Mn6Co5Ni [Immm], (001) surface, 12.0 Å film | BEEF-vdW | density of states within about 0.2 eV of the Fermi level: 0.962 states/eV per atom | spin polarisation near the Fermi level: 31.43 % | largest spin moment on one atom: 3.437 μB
BaMnS2O8 [P321] | r²SCAN+rVV10 | calculated widest gap near the Fermi level: 4.085 eV | calculated gap between filled and empty levels: 4.085 eV